DFT results

CaPtGa2 (space group Cmcm), (010) surface, 15.1 Å film / hybrid DFT (HSE06) / density of states within about 0.2 eV of the Fermi level: 0.454 states/eV per atom
Cr1 Na3 O4 (space group I-42m, No. 121) / DFT-PBEsol / formation energy: -1.84 eV per atom
Cu1 In2 Mn1 (space group P4/mmm, No. 123) / hybrid DFT (HSE06) (remark: doubtful: it relaxed to a cell whose proportions differ from the given one's by over 8%) / longitudinal speed of sound in a polycrystal: 3.179 km/s / transverse speed of sound in a polycrystal: 1.292 km/s / elastic Debye temperature: 163.9 K
Cu13 Ni2 (space group P-1, No. 2), neutral Cu-on-Ni antisite (Cu_Ni), 30-atom simulation cell, Cu-rich chemical potentials / MS-PBEl (remark: doubtful: it includes the strain energy of another functional's geometry) / formation energy: -0.01 eV
Mn2 Pu1 Si2(100) (space group I4/mmm, No. 139), 5.7 Å thick layer / DFT-PBEsol (remark: doubtful) / magnetic moment: 1.23 μB per atom
NaScGe2O6 pyroxene / DFT (LDA) / computed smallest direct gap: 3.677 eV
Cu2 Ga1 In1 O4 (space group Imm2, No. 44) / hybrid DFT (HSE06) / computed widest gap near the Fermi level: 1.942 eV / computed gap between filled and empty levels: 1.942 eV
CeIrAlH2 (space group P63/mmc) / DFT-PBEsol / density of states within about 0.4 eV of the Fermi level: 1.455 states/eV per atom / spin polarisation near the Fermi level: 33.72 % / largest spin moment on one atom: 0.398 μB
In2 Mg1 Sr3(110) (space group P4/mmm, No. 123), 11.5 Å thick layer / vdW-DF-cx (remark: doubtful) / density of states within about 0.2 eV of the Fermi level: 0.721 states/eV per atom
As1 Li2 S4 Tl1(100) (space group I-42m, No. 121), 6.6 Å thick layer / HSE12+SOC / computed smallest direct gap: 3.366 eV
Ag1 Cu4 Hf4 Pd3 (space group I4mm, No. 107) / DFT-PBEsol / density of states within about 0.4 eV of the Fermi level: 0.417 states/eV per atom / shear modulus (Hill average): 54.16 GPa / Young's modulus (Hill average): 146.2 GPa / highest zone-centre vibration of the computed cell: 187.2 cm⁻¹ / energy of mixing from HfPdCu and HfAgCu in the P4/mmm structure: -14.58 meV/atom / Poisson's ratio (Hill average): 0.350
Ir1 Nb1 (space group Pmma, No. 51), Nb-site Au (Au_Nb) (site 2 of 2), 1 of 12 replaced / r2SCAN+SOC (remark: doubtful: it includes the strain energy of another functional's geometry) / substitution energy: 1.15 eV